First-principles data

At the GGA-PBE level, bcc Fe (Im-3m) shows a lattice constant a of 2.830 Å. Experiment gives Fe (Im-3m) a = 2.86 Å (α, bcc, 293 K).
At the GGA-PBEsol level, Ca substituting for Ba in BaIr2P2 (I4/mmm, tetragonal) (1 in every 5 substituted) shows a lattice constant a of 3.935 Å, a lattice constant c of 12.31 Å, a mean distance from the doped site to its 20 nearest neighbours of 3.554 Å and a change in volume per atom of -1.789 %.